| crystal | system | method | remark | result |
|---|---|---|---|---|
| bare W(110) | reaction MoCl5 → MoCl5* (between the inhibitors) at a full inhibitor layer of C6H6 (bound by C6H6 → C6H5* + ½ H2; 2.7 per nm²), 1.48 nm² cell | r2SCAN+rVV10 | not checked against measurements; the inhibitors move aside, over an unknown barrier | reaction energy to the adsorbed products, relative to the separated reactants -1.98 eV |
| free pair of neutral fluorine and magnesium atoms | lowest electronic state found, spin-unrestricted | scalar-relativistic MP2 | unlike r2SCAN's | excess of α over β electrons at an interatomic distance of 0.1 Å 1 |
| amorphous 1:1:4 indium-gallium-zinc oxide | O atom (bonded to 1 In and 3 Zn; 3.89 Å from the defect) at an O vacancy (charge +2; the missing O was bonded to 1 In, 1 Ga and 1 Zn; nearest metals In at 2.3 Å, Zn at 2.5 Å, Ga at 2.7 Å, In at 3.4 Å and In at 3.5 Å) | r²SCAN | such values missed their lab check; a learned potential made the glass | C_Q(¹⁷O) -2.64 MHz; η (EFG) 0.68 |
| wurtzite AlN alloyed with Ca and Zr at 25% and 25% of the cation sites, respectively | stress-free, one quasi-random Al24Ca12Zr12N48 cell, lowest unconstrained path found for polarization reversal in 48 formula units | r2SCAN+rVV10 | not checked against measurements | ferroelectric switching barrier 33.1 meV per formula unit |
| otherwise adsorbate-free Si0.5Ge0.5(001) 2×1 surface, epitaxially strained to Si (−2.0%) | reaction GeH2* → GeH* + H* (decomposition of an adsorbed fragment; the group's H moves to a surface Si atom that is two bonds from its site) bridging the two atoms of one dimer (Si and Si), 2.36 nm² cell | r2SCAN+rVV10 | this method missed its lab check on barriers; one random arrangement of the alloy | forward activation energy 0.85 eV; activation energy of the reverse reaction 1.02 eV |
| OH adsorbed on TiN(100) exposing both N and Ti atoms | - | RPBE//rev-vdW-DF2 | the same calculation in rev-vdW-DF2 missed its lab check | formation energy with H2O(g) and H2(g) as reference states -0.67 eV |
| c-Si | (C(i)–Sn(Si)) defect complex, charge 0, Cs symmetry, atom: the defect's C, with 3 Si as neighbours | r²SCAN | - | largest principal self-force constant with all other atoms frozen 40.7 eV/Å²; second-largest eigenvalue of the single-atom Hessian (all other atoms frozen) 26.0 eV/Å²; on-site force constant along the softest direction (all other atoms fixed) 1.56 eV/Å² |
| elementary step CH2NH* + * → CH2N* + H* on Ir(111) | - | rev-vdW-DF2 | not checked against measurements | reaction energy at infinite separation of the adsorbed species 0.02 eV |
| the gas-phase dissociative electron attachment e⁻ + SiH2(OiPr) → SiH2 + OiPr⁻ | - | r2SCAN-D4//ωB97X-D3(BJ) | not checked against measurements | thermochemical threshold Eth(0 K) 2.25 eV |
| the gas-phase dissociative ionization e⁻ + Mg(OH)(OiPr) → Mg(OH)⁺ + OiPr + 2 e⁻ | - | CCSD(T)//ωB97X-D3(BJ) | not checked against measurements | thermochemical threshold Eth(0 K) 11.64 eV |
| incoming H atom adsorbed on Rh(111) with 3.0 I per nm² already on the surface | 1.01 nm² cell | optB88-vdW//rev-vdW-DF2 | the same calculation in rev-vdW-DF2 missed its lab check on clean surfaces | ΔEf (vs. H2(g)) -0.43 eV; E_ads − E_ads(clean surface), positive if weaker 0.03 eV |
| adsorbate-free α-Al2O3(0001) | etch step HBr(g) → Br (on 1 Al) + H (on 1 O) (HBr splitting its H-Br bond, starting over Al and O), 1.37 nm² cell | r2SCAN+rVV10 | not checked against measurements; no saddle was found | activation barrier relative to the initial state 0.00 eV |
| reaction AlCpCl2* → AlCl2* + (Cp)* on Al/Rh-terminated RhAl(110) | - | RPBE//rev-vdW-DF2 | - | forward barrier Ea,fwd, referenced to the adsorbed reactant 0.18 eV; TS energy vs. gas-phase reactant -0.70 eV |
| Si-terminated fluorite NiSi2(111) under a thin melt-quenched Al2O3 layer | layer of 50 atoms per nm², mean of 2 samples, cut with its top layer 0.78 Å above the next (Ni) layer, 151 Å² surface cell | r²SCAN | a learned potential made the layer | mean Ni-Al bond length at the interface with the substrate, added-atom bonds only 2.54 Å; mean Si-Al bond length at the interface with the substrate, added-atom bonds only 2.59 Å; mean Si-O bond length at the interface with the substrate, added-atom bonds only 1.71 Å |
| Ta-doped β-Ga2O3 (C2/m, 8.33% of Ga sites substituted, 3.2×10²¹ cm⁻³) | periodic array of neutral dopants, site beside 6 O, at the undoped r2SCAN lattice, no spin-orbit coupling | TASK on r2SCAN geometries | not checked against measurements; dopant states pin the Fermi level, so the carrier count is an estimate | mean energy of the lowest majority-spin Ta d level in the conduction band (above the valence band edge) 4.41 eV; bottom of the lowest majority-spin Ta d level in the conduction band (above the valence band edge) 4.14 eV; top of the lowest majority-spin Ta d level in the conduction band (above the valence band edge) 4.63 eV; lowest majority-spin Ta d-level occupancy in the CB 100 %; share on Ta of the lowest majority-spin Ta d level in the conduction band 77 % |
| amorphous Ta2O5 surface bearing 4.7 OH groups per nm² | reaction [C6H5N]H* + HfCl4 → [C6H5N]HfCl3* + HCl at a full inhibitor layer of aniline (bound by aniline + OH* → C6H6N* + H2O; 3.9 per nm²), 1.27 nm² cell, gas at 10 Pa | transition-state theory on r2SCAN+rVV10 | not checked against measurements; one patch of a glass that a learned potential made; the slab has a lower form; with estimated vibrations | log10 of the net turnover frequency in s⁻¹ at 150 °C, neglecting competing reactions -16.1; log10 of the net turnover frequency in s⁻¹ at 250 °C, neglecting competing reactions -13.1; log10 of the net turnover frequency in s⁻¹ at 350 °C, neglecting competing reactions -11.1 |